Calculated properties

C34H28Cl4Cu2N2O8 (P-1) was studied in r2SCAN+rVV10, where its rate of change of the band gap with pressure equals -99.0 meV/GPa, its theoretical band-gap deformation potential dE_g/d ln V equals 1.15 eV, its theoretical direct band gap deformation potential ∂E_g,dir/∂ln V equals 1.12 eV and its bulk modulus equals 11.6 GPa.
Within r2SCAN+U, NaIn2PuBr6 (R3) is found to have an In 5s PDOS per atom integrated over occupied states of 1.9, a band center ε_5s − E_VBM of occupied In states of -2.10 eV, an In 5p PDOS per atom integrated over occupied states of 0.7, a Pu 6d PDOS per atom integrated over occupied states of 1.9, a Pu 5f PDOS per atom integrated over occupied states of 5.3 and a band center ε_5f − E_VBM of occupied Pu states of -0.65 eV.
C22H14N8O14 (P-1) was studied in HSE06, where its theoretical bandgap equals 2.82 eV.
Fe6ZnP4 (Amm2) was studied in r2SCAN, where its volume per atom equals 11.8 Å3/atom.
Within HSE06, MgVF5 (C2/c) is found to have a max. abs. magnetic moment per V atom (within atomic spheres) of 1.52 μ_B.
Within r2SCAN+rVV10, K2Ag2GeSe4 (Fddd) is found to have a distance to the convex hull of 0.0 meV atom⁻¹, an atomization energy per atom of 3.29 eV/atom and a calculated density of 4.63 g/cm^3. Experimentally, K2Ag2GeSe4 (orthorhombic) has a density of 4.56 g/cm³ (X-ray density).
Within r2SCAN+rVV10, AgPaI6 (C2/m) is found to have a volume per atom of 39.8 Å3/atom.
Within r2SCAN+rVV10, BaSn2Te3 (Pmc21) is found to have an electron density-of-states effective mass of 0.32 m_e, an effective density of states for electrons at T = 300 K of 4.6e+18 cm⁻³, an energy difference between the first and second conduction bands of 0.51 eV, a hole effective mass m_h* of 0.84 m_e, a m_dh* of 2.2 m_e and an effective DOS N_v (T = 300 K) of 8.4e+19 cm⁻³.
Within r2SCAN+rVV10, K3Ac2ScS6 (C2/m) is found to have a mean net atomic charge of K from Bader analysis of 0.81 e, a mean net atomic charge of Sc from Bader analysis of 1.91 e, a mean net atomic charge of Ac from Bader analysis of 2.05 e and a mean net atomic charge of S from Bader analysis of -1.41 e.
Within r2SCAN+U shifted to the HSE06 gap, LaCeF6 (Amm2) is found to have a direct absorption onset at α = 1 μm⁻¹ of 7.38 eV, a theoretical offset of the absorption onset above the band gap of 2.61 eV, a direct absorption onset at α = 10 μm⁻¹ of 9.72 eV, a direct absorption coefficient at 589 nm of 0.00 per μm and an ideal solar conversion efficiency of a 0.5 micron thick PV cell without phonon-assisted absorption of 0.0 %.
YHfAu4 (P4/mmm) was studied in r2SCAN (remark: metallic, and in good metals electrons carry most of the heat), where its electronic thermal conductivity from the Wiedemann–Franz law at 300 K equals 40 W m-1 K-1, its K/μ equals 2.71, its compressional wave velocity equals 3.72 km/s, its S-wave velocity V_S equals 1.85 km/s, its average sound speed v_avg equals 2.08 km/s, its T_D equals 230 K and its κ_min equals 0.57 W m-1 K-1.
Within r2SCAN, NaB3O3(OH)4 (C2/c) is found to have a single-crystal elastic constant C11 of 95.7 GPa, a single-crystal elastic constant C12 of 27.3 GPa, a single-crystal elastic constant C13 of 9.7 GPa, a single-crystal elastic constant C22 of 101 GPa, a single-crystal elastic constant C23 of 20.3 GPa and a single-crystal elastic constant C33 of 44.4 GPa.
Sc2Ni (P-62m) was studied in r2SCAN, where its partial DOS of Sc 3d states at E_F per eV and Sc atom equals 1.10 and its partial DOS of Ni 3d states at E_F per eV and Ni atom equals 0.38.
Na2Cu2NpS4 (C2/m) was studied in r2SCAN, where its electron density-of-states effective mass equals 2.0 m_e, its effective density of states for electrons at T = 300 K equals 7.3e+19 cm⁻³, its gap to the next-higher conduction band in the same spin channel equals 0.11 eV, its energy separation to the opposite-spin conduction band minimum equals 0.74 eV, its hole effective mass m_h* equals 0.99 m_e and its m_dh* equals 1.3 m_e.
Ca2Sc2Sn2O (I4/mmm) was studied in r2SCAN, where its Fermi-level DOS including spin-orbit effects equals 0.09 per eV per atom.
Within r2SCAN+rVV10, SrAg2GeSe4 (I222) is found to have a principal EFG component V_zz at the Ag site of -11.3 ×10²¹ V/m², an EFG asymmetry (Ag) of 0.82, a principal EFG component V_zz at the Sr site of -2.49 ×10²¹ V/m², an EFG asymmetry (Sr) of 0.04, a magnitude of the Sr quadrupole coupling constant of 18.4 MHz and a highest-frequency Sr NQR line of 3.06 MHz.
Within r2SCAN, LaAu2Zn3 (P6/mmm) is found to have a bare intraband plasma frequency ħω_p of 5.40 eV, a smallest eigenvalue of the unscreened plasma frequency tensor of 5.04 eV, a lowest volume plasmon energy E_p of 8.47 eV, a localized surface plasmon resonance quality factor −ε_1/ε_2 at 633 nm of 0.76, a solar absorptance α_s (opaque) of 33 % and a luminous transmittance T_lum for a 10 nm thin film of 31 %.
Within r2SCAN, KBaGdWO6 (F-43m) is found to have a Gd 4f PDOS per atom integrated over occupied states of 7.1, a band center ε_4f − E_VBM of occupied Gd states of -1.95 eV, a W 5d PDOS per atom integrated over occupied states of 3.0, a band center ε_5d − E_VBM of occupied W states of -3.96 eV, an O 2p PDOS per atom integrated over occupied states of 5.0 and a band center ε_2p − E_VBM of occupied O states of -1.92 eV.
Within r2SCAN, Rb3KBe2F8 (P-3m1) is found to have a distance to the convex hull of 29 meV atom⁻¹, an atomization energy per atom of 4.55 eV/atom and a calculated density of 3.33 g/cm^3.
La2MgPt3Ga4 (P-4m2) was studied in r2SCAN, where its 400–700 nm absorption cross section per volume of a sphere in water in the small-particle limit equals 23 μm²/μm³ and its 700–1350 nm absorption cross section per volume of a sphere in water in the small-particle limit equals 5.8 μm²/μm³.
Within r2SCAN+U, Sr2CrMoO6 (P2_1/c) is found to have a mean Sr Bader volume of 15.5 Å^3, a mean Cr Bader volume of 7.4 Å^3, a mean Mo Bader volume of 9.0 Å^3 and a mean O Bader volume of 12.2 Å^3.
Within r2SCAN+rVV10 shifted to the HSE06 gap, CsBiMgBr6 (P312) is found to have an index of refraction at 589 nm for light polarized perpendicular to the c-axis of 1.97 and a refractive index n in the crystallographic c direction at λ = 589 nm of 1.92.
Within r2SCAN, Rh2Zn3Sn2 (P6_3/mmc) is found to have a 400–700 nm absorption cross section per volume of a sphere in water in the small-particle limit of 20 μm²/μm³ and a 700–1350 nm absorption cross section per volume of a sphere in water in the small-particle limit of 7.5 μm²/μm³.
Y3Pt8In (R3m) was studied in r2SCAN, where its Fermi-level DOS including spin-orbit effects equals 0.64 per eV per atom.
Within r2SCAN, La4Al5Br2 (Cmmm) is found to have a single-crystal elastic constant C11 of 78.9 GPa, a single-crystal elastic constant C12 of 16.3 GPa, a single-crystal elastic constant C13 of 40.5 GPa, a single-crystal elastic constant C22 of 133 GPa, a single-crystal elastic constant C23 of 16.2 GPa and a single-crystal elastic constant C33 of 95.2 GPa.
La2ScMgO (P4/mmm) was studied in r2SCAN, where its O 2p PDOS per atom integrated over occupied states equals 4.8 and its O 2p-band center vs. E_F (occupied states) equals -5.64 eV.
Within r2SCAN+U+rVV10 shifted to the HSE06 gap, CsCaMnCl6 (C2) is found to have a RI (long-wavelength limit) of 1.71, a clamped-ion dielectric permittivity ε(∞) of 2.91, a real part of the complex refractive index at 589 nm of 1.72, a birefringence Δn at long wavelengths of 0.145, a Δn(589 nm) of 0.233 and a direct absorption onset at α = 1 μm⁻¹ of 2.02 eV.
In4HfTe4 (R-3) was studied in r2SCAN+rVV10, where its volume per atom equals 31.1 Å3/atom.
Within r2SCAN, MnNiIr6 (P4/mmm) is found to have an optical reflectivity R at 450 nm of 74 %, an optical reflectivity R at 550 nm of 71 %, an optical reflectivity R at 633 nm of 70 % and an optical reflectivity R at 650 nm of 70 %.
Within r2SCAN, Sc2Ir2Al (Immm) is found to have a single-crystal elastic constant C11 of 243 GPa, a single-crystal elastic constant C12 of 120 GPa, a single-crystal elastic constant C13 of 118 GPa, a single-crystal elastic constant C22 of 338 GPa, a single-crystal elastic constant C23 of 74.8 GPa and a single-crystal elastic constant C33 of 206 GPa.
GeNb3O6 (P6_3/mcm) was studied in r2SCAN, where its O 2p PDOS per atom integrated over occupied states equals 4.8 and its O 2p-band center vs. E_F (occupied states) equals -4.73 eV.
Ba2ScAlO5 (Cm) was studied in r2SCAN shifted to the HSE06 gap, where its index of refraction at 6° to the a-axis for a wavelength of 589 nm equals 1.92, its refractive index at 589 nm for light polarized along b equals 1.93 and its refractive index at 589 nm approximately along c* equals 1.94.